Ca2RhIr3Si4 (P-4m2)
functional: HSE06
calculated band-gap energy: 0.00 eV

Cs2Cu2HfTe4 (C222)
functional: HSE06
calculated band-gap energy: 1.98 eV

NiRu3P8 (P2/m)
functional: HSE06
calculated band-gap energy: 0.00 eV

Ba2RhF8 (C2/m)
functional: r²SCAN
calculated band-gap energy: 0.47 eV

Ra2FeNpO6 (I4/mmm)
functional: HSE06
calculated band-gap energy: 1.85 eV

BaAg2MgV2O8 (P-3)
functional: GW (G0W0@r²SCAN)
calculated band-gap energy: 4.56 eV

KPbB5O9 (P2_1/c)
functional: r²SCAN
calculated band-gap energy: 5.07 eV

Li8NpO6 (R-3)
functional: r²SCAN+U
calculated band-gap energy: 2.63 eV

Ba2BiZnS5 (Cmc2_1)
functional: HSE06
calculated band-gap energy: 0.00 eV

K2Gd4Cu4S9 (C2/m)
functional: HSE06
calculated band-gap energy: 1.73 eV

RbRu2O8 (R-3m)
functional: HSE06
calculated band-gap energy: 0.00 eV

C12H22O6Zn (P-1)
functional: r²SCAN+rVV10
calculated band-gap energy: 3.29 eV

CuSbS (Pnma)
functional: HSE06
calculated band-gap energy: 0.62 eV

Ca4PdPt2 (R-3m)
functional: r²SCAN
calculated band-gap energy: 0.00 eV

MnCmO4 (I41/amd)
functional: r²SCAN+U
calculated band-gap energy: 1.56 eV

LaCu2F8 (C2)
functional: r²SCAN
calculated band-gap energy: 0.00 eV

CrAm2TaO6 (C2/m)
functional: HSE06
calculated band-gap energy: 0.51 eV

NiV(PO4)2 (P2_1/m)
functional: r²SCAN+U
calculated band-gap energy: 1.39 eV

perovskite SrHfS3
functional: HSE06
calculated band-gap energy: 2.32 eV

LiGdRhSb (F-43m)
functional: HSE06
calculated band-gap energy: 1.03 eV

Na3Pm2YSe6 (C2/m)
functional: HSE06
remark: 4f levels left out
calculated band-gap energy: 2.57 eV

Ce2PtSi2 (C2/m)
functional: HSE06
calculated band-gap energy: 0.00 eV

SbP5 (Cm)
functional: HSE06
calculated band-gap energy: 1.03 eV

Cs2RbPbBr5 (Immm)
functional: HSE06
calculated band-gap energy: 3.37 eV